Computed values

We ran DFT (r2SCAN) on Zr2Ni2Si3 [Cmcm] and found that its mean Bader charge (Zr) is 1.56 e, its mean Bader charge (Ni) is -0.57 e and its mean Bader charge (Si) is -0.66 e.
When La2NiGe2 [C2/m, no. 12] is calculated with DFT (r2SCAN), the mean Bader charge (La) is 1.33 e, the mean Bader charge (Ni) is -0.60 e and the mean Bader charge (Ge) is -1.03 e.
We ran r2SCAN+rVV10 on Cs3TlW2S8 [P-3m1] and found that its mean Bader charge (Cs) is 0.85 e, its mean Bader charge (Tl) is 0.66 e, its mean Bader charge (W) is 1.84 e and its mean Bader charge (S) is -0.86 e.
We ran DFT (r2SCAN) on Ce2AgS4 [Fdd2, no. 43] and found that its mean Bader charge (Ag) is 0.35 e, its mean Bader charge (Ce) is 1.96 e and its mean Bader charge (S) is -1.07 e.
When LaZnAl3 [I4mm] is calculated with DFT (r2SCAN), the mean Bader charge (La) is 1.36 e, the mean Bader charge (Zn) is -1.67 e and the mean Bader charge (Al) is 0.10 e.
We ran DFT (r2SCAN) on NbVNi2 [P4/mmm] and found that its mean Bader charge (Nb) is 0.76 e, its mean Bader charge (V) is 0.78 e and its mean Bader charge (Ni) is -0.77 e.
We ran DFT (r2SCAN) on Sc7Mg2 [P-31m, no. 162] and found that its mean Bader charge (Mg) is -0.60 e.
We ran DFT (r2SCAN) on Ca3AlP3 [Cmce] and found that its mean Bader charge (Ca) is 1.45 e, its mean Bader charge (Al) is 2.10 e and its mean Bader charge (P) is -2.15 e.
When Li5ReN4 [Pmmn] is calculated with DFT (r2SCAN), the mean Bader charge (Li) is 0.88 e, the mean Bader charge (Re) is 2.18 e and the mean Bader charge (N) is -1.64 e.
We ran r2SCAN+U on Na3CoIn3O8 [R-3m, no. 166] and found that its mean Bader charge (Na) is 0.87 e, its mean Bader charge (Co) is 1.66 e, its mean Bader charge (In) is 1.89 e and its mean Bader charge (O) is -1.24 e.
We ran DFT (r2SCAN) on La2YScS6 [P21/c, no. 14] and found that its mean Bader charge (La) is 1.97 e, its mean Bader charge (Y) is 2.01 e, its mean Bader charge (Sc) is 1.89 e and its mean Bader charge (S) is -1.31 e.
When ScMg2Pt2 [Pmmn, no. 59] is calculated with DFT (r2SCAN), the mean Bader charge (Sc) is 1.65 e, the mean Bader charge (Mg) is 1.53 e and the mean Bader charge (Pt) is -2.36 e.
We ran DFT (r2SCAN) on PtAsSe [P213, no. 198] and found that its mean Bader charge (Pt) is -0.17 e, its mean Bader charge (As) is 0.39 e and its mean Bader charge (Se) is -0.22 e.
When Ta2AuZn [Cmm2, no. 35] is calculated with DFT (r2SCAN), the mean Bader charge (Ta) is 0.38 e, the mean Bader charge (Au) is -0.73 e and the mean Bader charge (Zn) is -0.04 e.
We ran DFT (r2SCAN) on LaIr6Sn4 [P-6m2, no. 187] and found that its mean Bader charge (La) is 1.64 e, its mean Bader charge (Ir) is -0.78 e and its mean Bader charge (Sn) is 0.76 e.
When Ba4Fe3S6F4 [Pnma, no. 62] is calculated with DFT (r2SCAN), the mean Bader charge (Ba) is 1.62 e, the mean Bader charge (Fe) is 1.18 e, the mean Bader charge (S) is -1.10 e and the mean Bader charge (F) is -0.85 e.
We ran r2SCAN+rVV10 on C12H6N2O2S2 [P21/c, no. 14] and found that its mean Bader charge (C) is 0.25 e, its mean Bader charge (H) is 0.25 e, its mean Bader charge (O) is -1.24 e, its mean Bader charge (N) is -1.36 e and its mean Bader charge (S) is 0.37 e.
When Fe2NiAu [P4/mmm] is calculated with DFT (r2SCAN), the mean Bader charge (Fe) is 0.50 e, the mean Bader charge (Ni) is -0.03 e and the mean Bader charge (Au) is -0.97 e.
When HfRh5Si [P4/mmm, no. 123] is calculated with DFT (r2SCAN), the mean Bader charge (Hf) is 1.78 e, the mean Bader charge (Rh) is -0.55 e and the mean Bader charge (Si) is 0.96 e.
We ran DFT (r2SCAN) on BaIn2Al2 [I4/mmm, no. 139] and found that its mean Bader charge (Ba) is 1.21 e, its mean Bader charge (In) is -0.67 e and its mean Bader charge (Al) is 0.06 e.
When MnCo2As [Fm-3m, no. 225] is calculated with DFT (r2SCAN), the mean Bader charge (Mn) is 0.64 e, the mean Bader charge (Co) is -0.08 e and the mean Bader charge (As) is -0.47 e.
We ran r2SCAN+rVV10 on PrSbTe [P4/nmm] and found that its mean Bader charge (Pr) is 1.65 e, its mean Bader charge (Sb) is -0.52 e and its mean Bader charge (Te) is -1.14 e.
When FeVCl6 [C2/c, no. 15] is calculated with r2SCAN+U+rVV10, the mean Bader charge (Fe) is 1.68 e, the mean Bader charge (V) is 1.78 e and the mean Bader charge (Cl) is -0.58 e.
We ran DFT (r2SCAN) on Ca4CrN4 [Pnma] and found that its mean Bader charge (Ca) is 1.45 e, its mean Bader charge (Cr) is 1.10 e and its mean Bader charge (N) is -1.72 e.